Simulation summary

According to r2SCAN, Re on Si's site in β-Si3N4 in P63/m (net spin 0 μB at charge -1 and 1 μB at charge -2, in a metastable form at charge -1) (remark: one charge is never the lowest (negative U); such energies were too low in their lab check) has a classical (Franck-Condon) emission energy for radiative electron capture at charge -1 of 2.06 eV, a vertical photoionisation energy for electron release from charge state -2 of 3.74 eV, a photon energy of vertical emission on hole capture at charge -2, if radiative of 1.25 eV and an E_opt (vertical), hole photoionization to the valence band from charge -1 of 2.93 eV.
At the HISS level, Pt_Ga in GaN (net spin 3 μB at charge 0 and 2 μB at charge -1) (remark: such values missed their lab check) shows a classical (Franck-Condon) emission energy for radiative electron capture at charge 0 of 0.80 eV, a vertical photoionisation energy for electron release from charge state -1 of 2.00 eV, a photon energy of vertical emission on hole capture at charge -1, if radiative of 2.06 eV and an E_opt (vertical), hole photoionization to the valence band from charge 0 of 3.26 eV.
According to HISS, V_Hf in HfO2 in Pca21, No. 29 (net spin 0 μB at charge 0 and 1 μB at charge -1) (remark: the same atoms are lower as another defect; a lower electronic state was found; such values missed their lab check) has a classical (Franck-Condon) emission energy for radiative electron capture at charge 0 of 0.25 eV and an E_opt (vertical), hole photoionization to the valence band from charge 0 of 6.72 eV.
According to r2SCAN, Ir_i in quartz (SiO2) in P3221, No. 154 (net spin 1 μB at charge +2 and 2 μB at charge +1, in a metastable form at charge +1) (remark: a lower electronic state was found; such energies were too low in their lab check) has a classical (Franck-Condon) emission energy for radiative electron capture at charge +2 of 3.01 eV, a vertical photoionisation energy for electron release from charge state +1 of 6.32 eV, a photon energy of vertical emission on hole capture at charge +1, if radiative of 0.28 eV and an E_opt (vertical), hole photoionization to the valence band from charge +2 of 3.60 eV.
At the DD-r2SCAN level, N_Si in Si (net spin 1 μB at charge 0 and 0 μB at charge -1) (remark: such values missed their lab check) shows a classical (Franck-Condon) emission energy for radiative electron capture at charge 0 of 0.06 eV, a vertical photoionisation energy for electron release from charge state -1 of 0.46 eV, a photon energy of vertical emission on hole capture at charge -1, if radiative of 0.69 eV and an E_opt (vertical), hole photoionization to the valence band from charge 0 of 1.09 eV.
According to HISS, V_Si in 3C-SiC in F-43m, No. 216 (net spin 0 μB at charge 0 and 1 μB at charge -1, in a metastable form at charge -1) (remark: the spin is unsure; may be a broken-symmetry spin state; such values missed their lab check) has a classical (Franck-Condon) emission energy for radiative electron capture at charge 0 of 0.36 eV, a vertical photoionisation energy for electron release from charge state -1 of 1.08 eV, a photon energy of vertical emission on hole capture at charge -1, if radiative of 1.67 eV and an E_opt (vertical), hole photoionization to the valence band from charge 0 of 2.39 eV.
At the HSE06 level, Ru on Al's site in wurtzite AlN in P63mc (net spin 1 μB at charge 0 and 2 μB at charge -1) (remark: the spin is unsure; such energies were too low in their lab check) shows a classical (Franck-Condon) emission energy for radiative electron capture at charge 0 of 1.39 eV, a vertical photoionisation energy for electron release from charge state -1 of 2.84 eV, a photon energy of vertical emission on hole capture at charge -1, if radiative of 2.75 eV and an E_opt (vertical), hole photoionization to the valence band from charge 0 of 4.21 eV.
According to r2SCAN, Rh_Si in zincblende SiGe in F-43m, No. 216 (an ordered alloy, net spin 0 μB at charge +1 and 1 μB at charge 0) (remark: the same atoms are lower as another defect; such energies were too low in their lab check) has a classical (Franck-Condon) emission energy for radiative electron capture at charge +1 of 0.38 eV, a vertical photoionisation energy for electron release from charge state 0 of 0.53 eV, a photon energy of vertical emission on hole capture at charge 0, if radiative of 0.24 eV and an E_opt (vertical), hole photoionization to the valence band from charge +1 of 0.39 eV.
According to HISS, Cr_In in cubic In2O3 (on the In site with 6 O neighbours at a mean 2.18 Å, net spin 2 μB at charge +1 and 3 μB at charge 0, in a metastable form at charge +1) (remark: such values missed their lab check) has a classical (Franck-Condon) emission energy for radiative electron capture at charge +1 of 1.43 eV and a vertical photoionisation energy for electron release from charge state 0 of 3.48 eV.
According to HISS, Te_O in monoclinic ZrO2 in P21/c, No. 14 (on the O site with 4 Zr neighbours at a mean 2.21 Å, net spin 1 μB at charge +3 and 0 μB at charge +2, in a metastable form at charge +2) (remark: it has rearranged away from the named sites; one charge is never the lowest (negative U); such values missed their lab check) has a classical (Franck-Condon) emission energy for radiative electron capture at charge +3 of 1.73 eV and a vertical photoionisation energy for electron release from charge state +2 of 4.40 eV.
At the HISS level, Mo on C's site in C in Fd-3m (net spin 0 μB at charge +2 and 1 μB at charge +1) (remark: such values missed their lab check) shows a classical (Franck-Condon) emission energy for radiative electron capture at charge +2 of 5.10 eV and an E_opt (vertical), hole photoionization to the valence band from charge +2 of 0.92 eV.
According to HSE06, Cr_Ga in ZnGaInO4 in P2/m, No. 10 (with its cations ordered, net spin 1 μB at charge +2 and 2 μB at charge +1) (remark: such energies were too low in their lab check) has a classical (Franck-Condon) emission energy for radiative electron capture at charge +2 of 1.49 eV and an E_opt (vertical), hole photoionization to the valence band from charge +2 of 1.53 eV.
At the HSE06 level, Cr_Ga in β-Ga2O3 (on the Ga site with 6 O neighbours at a mean 2.00 Å, net spin 2 μB at charge +1 and 3 μB at charge 0) (remark: such energies were too low in their lab check) shows a classical (Franck-Condon) emission energy for radiative electron capture at charge +1 of 2.03 eV and a vertical photoionisation energy for electron release from charge state 0 of 3.91 eV.